Q: What does GGA-PBEsol give for orthorhombic GaIn₅P₃Sb₃ (Pmm2)?
A: The formation energy per atom is -0.12 eV/atom.

Task: estimate the PET-OMat-S (machine-learned potential) result for A15 Ta₃Sn (under uniaxial strain of +3% in the [111] direction, other dimensions fixed).
Answer: strain energy Es 10.59 meV per atom and σ (uniaxial, tension positive) 5.867 GPa

Task: estimate the TM result for CdZr2Mo (P4/mmm).
Answer: electronic DOS in a window of about ±0.2 eV centered on the Fermi energy 0.863 states/eV per atom

Task: estimate the r2SCAN meta-GGA result for Mg6SnAl (P4/mmm) (+0.5% biaxial strain in the (100) plane).
Answer: mean atomic volume 21.4 Å^3/atom